DFT results

Mo5Nb2Ta (I4/mmm), (100) slab, t_film = 6.7 Å | r²SCAN+SOC | density of electronic states g(E) within roughly 0.2 eV on either side of the Fermi level: 1.047 states/eV per atom
Hf2N6Sc3Zr (C2/m), (010) slab, t_film = 9.5 Å | r2SCAN | density of electronic states g(E) within roughly 0.2 eV on either side of the Fermi level: 0.474 states/eV per atom
AuCaGa (C2/m) | r2SCAN | density of electronic states g(E) within roughly 0.2 eV on either side of the Fermi level: 0.434 states/eV per atom
AgPbSm (P63mc) | TM (remark: doubtful) | density of electronic states g(E) within roughly 0.2 eV on either side of the Fermi level: 2.778 states/eV per atom